Simulation summary

Within HISS, the Sc_Hf–V_O complex in monoclinic hafnium dioxide [P21/c, monoclinic] (3-coordinate O site, mean O–Hf bond length 2.08 Å, spin-only moments 0 μB (charge +1) and 1 μB (charge 0), charge 0 in a higher-lying local minimum) (remark: the host also self-traps holes; such values missed their lab check) is found to have a vertical emission energy for radiative hole capture at charge state 0 of 3.34 eV and a vertical photoionization energy for hole emission from charge state +1 of 6.07 eV.

Interstitial Cu at the threading mixed (a+c) dislocation in zinc(II) oxide [P63mc, hexagonal] (1/3⟨11-23⟩(1-100) slip system, dislocation line along [0001], lowest-energy core configuration found, 1 defect per 10.4 Å of dislocation length) was studied in DFT-r2SCAN (remark: this method missed its lab check in Si; may not be converged with the cell's size), where its segregation energy to the dislocation with EF at VBM + 0.11 eV, sign chosen so that positive means attraction equals 1.69 eV and its segregation energy to the dislocation with EF at VBM + 1.19 eV, sign chosen so that positive means attraction equals 1.69 eV.

gaseous MoMeCl4 (name: tetrachloro(methyl)molybdenum) was studied in G0W0@ωB97X-D3(BJ)//ωB97X-D3(BJ) (remark: not checked against measurements), where its EB of occupied level 13 (numbered from the HOMO, degenerate levels grouped) equals 14.5 eV, its EB of occupied level 14 (numbered from the HOMO, degenerate levels grouped) equals 15.4 eV, its EB of occupied level 15 (numbered from the HOMO, degenerate levels grouped) equals 22.9 eV, its EB of occupied level 16 (numbered from the HOMO, degenerate levels grouped) equals 24.6 eV, its EB of occupied level 17 (numbered from the HOMO, degenerate levels grouped) equals 25.1 eV and its EB of occupied level 18 (numbered from the HOMO, degenerate levels grouped) equals 25.8 eV.

Within harmonic transition-state theory on RPBE//rev-vdW-DF2, the reaction Rh(C2H4)2(acac)* → Rh(C2H4)(acac)* + C2H4* on Rh(100) (acac: acetylacetonate) (remark: DFT didn't follow the whole path) is found to have a base-10 logarithm of the forward reaction rate constant in s⁻¹ at 200 °C of 11.7, a base-10 logarithm of the forward reaction rate constant in s⁻¹ at 300 °C of 11.9, a base-10 logarithm of the forward reaction rate constant in s⁻¹ at 400 °C of 12.1, a log10 of the reverse rate coefficient in s⁻¹ per surface site at 300 °C, for unit coverages of the reacting species of 1.0 and a log10 γ at 300 °C, γ = reaction probability per gas-surface collision of -7.0.

Ru(tmm)(CO)3 adsorbed on Ru(10-15) precovered with 8.9 O per nm² (1.69 nm² cell, tmm: trimethylenemethane) was studied in rev-vdW-DF2 (remark: this method missed its lab check on clean surfaces; the layer rearranges into a higher form than its reference, and a lower one may exist; an adsorbed state may be short-lived; the layer has a lower arrangement that the search missed; the search may have missed a lower arrangement of the layer), where its adsorption energy E_ads (negative = bound) equals -2.91 eV.

Within LAK ΔSCF on r2SCAN geometries, an O atom (neighbours Zn at 1.93 Å (which has 4 O), In at 2.11 Å (6 O), In at 2.15 Å (5 O), In at 2.53 Å (4 O); 3.1 Å from the defect) at an O vacancy (charge 0; the missing O was bonded to 4 In; nearest metals In at 1.8 Å, In at 2.1 Å, In at 2.2 Å, In at 2.8 Å and In at 3.5 Å) in amorphous indium gallium zinc oxide with an atomic ratio of In:Ga:Zn = 4:1:1 (remark: not checked against measurements; a learned potential made the glass; includes a lasting rearrangement of the glass) is found to have a ΔBE(O 1s) relative to the O mean in the defect-free film of -0.04 eV.

The Ti_Al–Zr_Al complex in wurtzite aluminium nitride (charge +1, spin 1/2, about Cs symmetry, nucleus: Al with 4 N at 1.88 to 1.93 Å, 3.0 Å from the atom with the most spin) was studied in PBEsol on HSE06 geometries (remark: the isotropic part lacks core polarization), where its a_iso(²⁷Al) equals 26.1 MHz and its ²⁷Al dipolar hyperfine coupling b (A∥ = a_iso + 2b) equals 0.97 MHz.

the reaction MoCp(CO)2(NO)* → Mo(CO)2(NO)* + (Cp)* on Mo(110) precovered with 6.8 O per nm² (1.75 nm² cell) was studied in optB88-vdW//rev-vdW-DF2 (remark: the same calculation in rev-vdW-DF2 missed its lab check on clean surfaces' barriers; DFT didn't follow the whole path; the saddle is mainly another motion than the bond's breaking), where its energy of the activated complex relative to the reactant in the gas phase equals -1.72 eV.

Within G0W0@ωB97X-D3(BJ)//ωB97X-D3(BJ), gaseous In(NMe2)3 (name: tris(dimethylamido)indium) (remark: not checked against measurements) is found to have an EB of occupied level 8 (numbered from the HOMO, degenerate levels grouped) of 15.1 eV, an EB of occupied level 9 (numbered from the HOMO, degenerate levels grouped) of 15.5 eV, an EB of occupied level 10 (numbered from the HOMO, degenerate levels grouped) of 16.3 eV, an EB of occupied level 11 (numbered from the HOMO, degenerate levels grouped) of 19.6 eV, an EB of occupied level 12 (numbered from the HOMO, degenerate levels grouped) of 22.5 eV and an EB of occupied level 13 (numbered from the HOMO, degenerate levels grouped) of 22.6 eV.

Within PBE0-D3(BJ)//ωB97X-D3(BJ), the gas-phase dissociative electron attachment e⁻ + IrCp(CO)(thf) → Ir(CO)(thf) + Cp⁻ (thf: tetrahydrofuran) (remark: not checked against measurements) is found to have a 0 K thermochemical threshold energy of 1.12 eV.

Within r2SCAN+rVV10 with HSE06 band edges, the Rh_Al defect in ordered AlSb0.75As0.25 [P-43m, cubic] (chemically ordered alloy, growth conditions giving the lowest formation energy, Δμ(Rh) = -1.83 eV, Δμ(Al) = -0.48 eV with respect to elemental Rh and Al) (remark: not checked against measurements) is found to have an E_f(q = -1, EF = E_VBM) of 4.19 eV, an E_f(q = -2, EF = E_VBM) of 5.65 eV and an E_f(q = -3, EF = E_VBM) of 7.88 eV.

the oxygen-transfer redox reaction RuCl4(g) + N2O(g) → RuOCl4(g) + N2(g) was studied in PW6B95-D3(BJ)//ωB97X-D3(BJ) (remark: the same calculation in ωB97M-V missed its lab check on activation energies; a ground state's spin is unsure; spin-contaminated; a far lower saddle may exist), where its ΔH‡ (298 K, singlet path, vs. separated reactants) equals 160.4 kJ/mol.